NaYO2 in R-3m, (11-20) surface, 6.8 Å film by DFT (LDA) (remark: doubtful: it includes the strain energy of another functional's geometry) => E_surf 1.5 J/m²
monoclinic SnZnO3(001) in C2/m, 11.6 Å thick film by DFT-PBE (remark: doubtful: it includes the strain energy of another functional's geometry) => E_surf 0.7 J/m²
monoclinic ordered HgS0.5Se0.5(010) in Cm, 10.6 Å thick film by DFT-PBE (remark: doubtful: it includes the strain energy of another functional's geometry) => E_surf 0.2 J/m²
monoclinic ordered NiGe0.5Si0.5(010) in P21/m, 5.1 Å thick film by DFT-PBE => E_surf 1.5 J/m²
rhombohedral Ba2N(11-20) in R-3m, 7.8 Å thick film by DFT-r2SCAN => E_surf 0.2 J/m²
triclinic Al5Cu2(010) in P-1, 11.3 Å thick film by EAM (force field) (remark: doubtful) => E_surf 1.2 J/m²
trigonal Fe2Mn(0001) in P-3m1, 7.1 Å thick film by DFT-PBEsol (remark: doubtful) => E_surf 3.1 J/m²
rhombohedral Al2S3(10-11) in R-3c, 7.5 Å thick film by PBE+D3 => E_surf 0.4 J/m²
trigonal ordered GaP0.5Sb0.5(11-20) in P3m1, 6.1 Å thick film by DFT-PBEsol => E_surf 0.5 J/m²
rock-salt TiN(001), 10.6 Å thick film by PET-MAD-S 1.6 (machine-learned potential) => E_surf 1.3 J/m²
GaAlP2 in P3m1, (11-20) surface, 5.8 Å film by DFT (LDA) (remark: doubtful: it includes the strain energy of another functional's geometry) => E_surf 1.0 J/m²
trigonal ordered In0.5Ga0.5P(11-20) in P3m1, 4.0 Å thick film by revPBE (remark: doubtful: it includes the strain energy of another functional's geometry) => E_surf 0.4 J/m²
chalcopyrite AlCuS2(110), 7.5 Å thick film by r²SCAN+D3(BJ) (remark: doubtful: it includes the strain energy of another functional's geometry) => E_surf 0.8 J/m²
In2AsP in P3m1, (11-20) surface, 6.3 Å film by BLYP (remark: doubtful: it includes the strain energy of another functional's geometry) => E_surf 0.3 J/m²
rutile SnO2 in P42/mnm, (001) surface, 4.8 Å film by MACE-MPA-0 (machine-learned potential) => E_surf 2.0 J/m²
trigonal ordered In0.5Ga0.5Sb(11-20) in P3m1, 8.9 Å thick film by PET-OMAD-S (machine-learned potential) => E_surf 0.4 J/m²
tetragonal BiLa4Sb(100) in I4mm, 4.7 Å thick film by SevenNet-0 (machine-learned potential) => E_surf 0.5 J/m²
tetragonal CrMgO4(110) in I41/amd, 7.0 Å thick film by DFT-r2SCAN (remark: doubtful) => E_surf 0.7 J/m²
Co3Fe in Pm-3m, (111) surface, 8.0 Å film by MEAM (force field) => E_surf 2.1 J/m²
monoclinic Sn4Cu3Au(010) in C2/m, 8.4 Å thick film by RPBE (remark: doubtful: it includes the strain energy of another functional's geometry) => E_surf 0.7 J/m²
cubic K3Sb(110), 11.6 Å thick film by MACE-MPA-0 (machine-learned potential) => E_surf 0.2 J/m²
MnP-type PdGe(010), 7.1 Å thick film by optB88-vdW (remark: doubtful: it includes the strain energy of another functional's geometry) => E_surf 1.3 J/m²
rhombohedral CuCo(11-20) in R-3m, 4.9 Å thick film by MEAM (force field) => E_surf 1.7 J/m²
tetragonal CoYSrO4(100) in I4mm, 3.7 Å thick film by MACE-MPA-0 (machine-learned potential) => E_surf 0.8 J/m²
orthorhombic ordered Ge0.25Si0.75O2(010) in Cmmm, 9.1 Å thick film by SevenNet-0+D3(BJ) (machine-learned potential) => E_surf 1.5 J/m²
tetragonal GaNaSe2(101) in I4/mcm, 4.9 Å thick film by PBE+D3(BJ) (remark: doubtful: it includes the strain energy of another functional's geometry) => E_surf 0.4 J/m²
monoclinic ordered Si0.5Ge0.5O2(100) in P21, 13.2 Å thick film by PET-OMat-S (machine-learned potential) => E_surf 1.5 J/m²
hcp Hf in P63/mmc, (10-10) surface, 8.2 Å film by DFT-PBEsol => E_surf 2.0 J/m²
orthorhombic Sn2CuAu(010) in Pnnm, 3.6 Å thick film by rev-vdW-DF2 (remark: doubtful: it includes the strain energy of another functional's geometry) => E_surf 0.7 J/m²
trigonal ordered CdSe0.5Te0.5(11-20) in P3m1, 4.4 Å thick film by DFT (LDA) (remark: doubtful: it includes the strain energy of another functional's geometry) => E_surf 0.3 J/m²
HfZrO4 in Pmmn, (100) surface, 7.1 Å film by PET-OMat-S (machine-learned potential) => E_surf 0.9 J/m²
orthorhombic ordered Sn0.5Ge0.5O2(100) in Cmmm, 9.7 Å thick film by DFT-PBEsol => E_surf 1.2 J/m²